Simulation summary

With r2SCAN+rVV10 with HSE06 band edges, we obtain for orthorhombic SrSnO₃(001) with a cubic GaN(110) overlayer a VBO (GaN relative to SrSnO₃) of 1.54 eV and a CBO (GaN relative to SrSnO₃) of 0.975 eV.
With r2SCAN+rVV10, we obtain for tetragonal Y₂BiO₂(001) grown on rhombohedral CaCO₃(101̄4) (remark: this method failed a lab check: work of separation) a work of separation of 0.761 J/m^2.
With r2SCAN+rVV10, we obtain for bcc Li(110) grown on cubic Ta₃Al₂C(100), lattice match 4 a shortest film–substrate distance of 2.07 Å and a ΔΦ (Li relative to Ta₃Al₂C) of -0.843 eV.
With r2SCAN+rVV10 with HSE06 band edges, we obtain for orthorhombic Mg₂SiO₄(100) with an orthorhombic GeS(100) overlayer a VBO (GeS relative to Mg₂SiO₄) of 1.80 eV and a CBO (GeS relative to Mg₂SiO₄) of -3.30 eV.
Calculations on hexagonal WC(101̄0) grown on L21 Co₂FeAl(100) with r2SCAN+rVV10 yield a work of separation of 5.97 J/m^2, a shortest film–substrate distance of 2.00 Å and a ΔΦ (WC relative to Co₂FeAl) of 1.37 eV.
Calculations on tetragonal Si₃Ge(112) [diamond structure (110)] grown on orthorhombic La₂TiO₅(001) with r2SCAN+rVV10 yield a work of separation of 1.79 J/m^2, a shortest film–substrate distance of 1.67 Å and a potential step due to the interface dipole of 2.42 eV.
With r2SCAN+rVV10 with HSE06 band edges, we obtain for CuAu(101) on TiO2(110) (brookite structure) a Schottky barrier to the conduction band of 0.491 eV.
With r2SCAN+rVV10, we obtain for cubic ScPd₃(111) grown on trigonal Ge₂Sb₂Te₅(0001) (remark: this method failed a lab check: work of separation) a work of separation of 1.47 J/m^2.
With r2SCAN+rVV10 with HSE06 band edges, we obtain for tetragonal Bi₂OS₂(001) with a rhombohedral KPrS₂(101̄4) overlayer (remark: 4f levels left out) a VBO (KPrS₂ relative to Bi₂OS₂) of -0.162 eV and a CBO (KPrS₂ relative to Bi₂OS₂) of 1.97 eV.
With r2SCAN+rVV10, we obtain for Cmcm YGe3(001) on Fm-3m Cu(110), fit 3 a work of separation of 2.42 J/m^2, a shortest film–substrate distance of 2.35 Å and a ΔΦ (YGe₃ relative to Cu) of -0.351 eV.
With r2SCAN+rVV10 with HSE06 band edges, we obtain for R-3 BaSnF6(10-10) on P4/nmm WO3(001) a VBO (BaSnF₆ relative to WO₃) of -3.21 eV and a CBO (BaSnF₆ relative to WO₃) of 2.88 eV.
With r2SCAN+rVV10 with HSE06 band edges, we obtain for orthorhombic Ru₅Si₃(100) on top of cubic Na₂Se(111) (remark: this method failed a lab check: a barrier's change between two metals on one substrate) a Schottky barrier to the conduction band of 0.798 eV and a Schottky barrier to the valence band of 2.15 eV.
Calculations on α-W(100) grown on trigonal HfS₂(0001), lattice match 2 with r2SCAN+rVV10 (remark: this method failed a lab check: work of separation) yield a work of separation of 2.30 J/m^2.
Calculations on hexagonal Ta₅N₆(0001) grown on hexagonal Ru(0001) with r2SCAN+rVV10 yield a work of separation of 3.08 J/m^2, a shortest film–substrate distance of 2.74 Å and a ΔΦ (Ta₅N₆ relative to Ru) of -1.24 eV.
Calculations on the 2D heterostructure GaTe/HfS₂ with r2SCAN+rVV10 with HSE06 band edges yield a CBO (GaTe relative to HfS₂) of 1.29 eV.
With r2SCAN+rVV10 with HSE06 band edges, we obtain for Mo(110)/Zr-terminated orthorhombic perovskite-structured CaZrO₃(010) a Schottky barrier to the conduction band of 1.71 eV.